DFT results

Task: estimate the PBEsol result for a neutral native oxygen interstitial (O_{i}) in NiMnCa3O6 (R-3c, #167) (supercell size: 44 atoms) (remark: not the ground state).
Answer: calculated width of the largest electronic gap close to EF 0.450 eV and calculated ε(lowest unoccupied) − ε(highest occupied) 0.450 eV

Q: What does r2SCAN+SOC give for the (100) Cu3Ge surface (I4/mmm, #139) (3.7 Å thin film)?
A: The workfunction is 4.33 eV.
Measurements on Cu3Ge (ε1, orthorhombic, Pmmn) find a work function of 4.47 eV (film, epitaxial on c-plane sapphire, average, calibrated against HOPG, KPFM).

Task: estimate the MACE-MPA-0 (machine-learned potential) result for V substituting for Ta in TaMn2Ga (P4/mmm) (1 in 8) (remark: doubtful: it relaxed to a cell whose proportions differ from the given one's by over 8%).
Answer: ΔE_sub 0.22 eV

Q: What does N12 give for Nb2TaKRb2O9 (P3m1, #156)?
A: The E_form is -2.49 eV atom⁻¹.

Task: estimate the TM result for a chlorine atom occupying a sulfur lattice site (ClS) (next to 2 Hf and 1 Zr) in a sheet of TiZrHfS6 (Cl doping level: 3.33%).
Answer: net spin magnetic moment per cell 1 μB and maximum atom-resolved spin moment 0.322 μB

Q: What does r2SCAN give for the (100) Al4Ca surface (I4/mmm, #139) (8.6 Å thin film)?
A: The surface energy is 0.88 J m⁻².

Task: estimate the r2SCAN+D3(BJ) result for a phosphorus atom occupying an oxygen lattice site (PO) in wurtzite BeO (P63mc, #186) (1 in every 36 substituted) (remark: doubtful: it includes the strain energy of another functional's geometry).
Answer: ΔE_sub 11.70 eV

Q: What does LDA give for Zr2Co2Sn (Cmmm)?
A: The density of states within about 0.2 eV of the Fermi energy is 0.878 states/eV per atom.